Q: What does GGA-PBE give for SnCSi2O8 (space group P3)?
A: The volume per atom is 15.3 Å3/atom.